Calculated properties

Al3Y (P63/mmc), exactly stoichiometric
functional: r2SCAN + transition-state theory with r2SCAN vibrations
remark: this method missed its lab check on diffusion in compounds; a lower path may exist
Arrhenius activation energy at 300 °C of the net-transport (not tracer) diffusivity of Y (in the basal plane): 5.52 eV
log10 of the net-transport (not tracer) diffusivity of Y in cm²/s at 100 °C (in the basal plane): -72.2
log10 of the net-transport (not tracer) diffusivity of Y in cm²/s at 300 °C (in the basal plane): -46.2
log10 of the net-transport (not tracer) diffusivity of Y in cm²/s at 400 °C (in the basal plane): -39.0
prefactor of the net-transport (not tracer) diffusivity of Y (in the basal plane): 200 cm²/s
activation volume of the net-transport (not tracer) diffusivity of Y (in the basal plane): 1.61 atomic volumes